First-principles data

DFT-r2SCAN run on (001)-oriented FeCo₄Ni₈ surface (C2/m, No. 12), 10.1 Å thick film finished: work function = 4.29 eV
MS-PBEl run on ZrNbB2 (C2), Ga substituting for B (9-fold site), 1 in 14 finished: substitutional energy = 1.67 eV
DFT-PBEsol run on Ni₂Al₉ (P2₁/c, No. 14), neutral Va_Al (site 5 of 5), 44-atom simulation cell, Al-rich chemical potentials finished: ΔEf = 1.23 eV
DFT-HSE06 run on ZnMoO₄ (zinc molybdate) (P2/c, No. 13), (110) slab, 3.6 Å thick film finished: nearest-neighbor distance averaged over all atoms = 1.772 Å, film thickness (nucleus to nucleus) = 3.477 Å, shortest interatomic contact = 1.701 Å
DFT-r2SCAN run on Hf2TiNi (P4/mmm), (110) surface, 6.6 Å film finished: density of electronic states g(E) within roughly 0.2 eV on either side of the Fermi level = 1.280 states/eV per atom
DFT (LDA) run on Te₄AsP₃S₂ (Cm, No. 8) finished: V/N = 22.6 Å^3/atom
HISS+SOC run on (101̄0)-oriented Cs₂ThI₆ surface (P3̄m1, No. 164), 7.2 Å thick film finished: conduction band minimum below the vacuum level = 2.09 eV
DFT-PBEsol run on ScGeTaO₆ (P4₂nm, No. 102) finished: V/N = 11.0 Å^3/atom
r²SCAN+SOC run on ZrTaIr₂ (P4/mmm, No. 123) finished: V/N = 16.8 Å^3/atom
DFT-HSE06 run on normal spinel magnesium aluminate, Sn_Mg, 1/8 substitution (remark: doubtful: two programs disagree under PBEsol) finished: substitutional energy = 6.70 eV
DFT (LDA) run on (001)-oriented BaAg₂GeS₄ surface (I222, No. 23), 8.0 Å thick film finished: conduction band minimum below the vacuum level = 4.04 eV
HSE06@PBE run on ordered WS₁.₅Se₀.₅ (P2₁/m, No. 11), freestanding sheet, layer count 1 finished: calculated VBM–CBM gap = 2.27 eV
DFT (LDA) run on ordered Ba₁.₅Sr₂.₅CaZn (Imm2, No. 44) finished: density of electronic states g(E) within roughly 0.4 eV on either side of the Fermi level = 1.083 states/eV per atom, formation energy referenced to the P4/mmm phases of Ba₄CaZn and Sr₄CaZn = -4.711 meV atom⁻¹
DFT-r2SCAN run on (100)-oriented Co₃Pt₄Ni surface (I4/mmm, No. 139), 9.4 Å thick film finished: nearest-neighbor distance averaged over all atoms = 2.600 Å, film thickness (nucleus to nucleus) = 7.622 Å, shortest interatomic contact = 2.544 Å
DFT-PBEsol run on WMo3P6As2 (Cm), Te substituting for P (site 2 of 6), 1 in 18 finished: density of electronic states g(E) within roughly 0.4 eV on either side of the Fermi level = 0.200 states/eV per atom
r²SCAN+rVV10 run on ordered Cd₀.₅Zn₀.₅S (Cm, No. 8), neutral Va_Cd (site 1 of 2), 32-atom host supercell (remark: doubtful: the moment doesn't fit the electron count, so bands are partly filled on this k-mesh) finished: total magnetic moment per cell = 1.785 μB, maximum site-projected spin moment = 0.227 μB